Computed values

Task: estimate the revPBE result for monoclinic ordered GaP0.625As0.375 (No. 6) (biaxially strained by +1.5% in the (100) plane).
Answer: atomic volume 23.2 A^3/atom